HSE06 on r2SCAN geometries run on amorphous InGaZnO4 cooled from the melt at 3 K/ps, In atom (bonded to 5 O at 2.06 to 2.20 Å), quenched, defect-free, sample ID 3 (remark: such values missed their lab check, which had only other elements; a learned potential made the glass) finished: ¹¹⁵In NMR quadrupolar coupling parameter C_Q = -270 MHz